Simulation summary

Q: What does PBEsol give for CoFeNiPt (Pmmm) (+1.6% biaxial strain parallel to (010))?
A: The volume per atom is 12.1 Å^3/atom.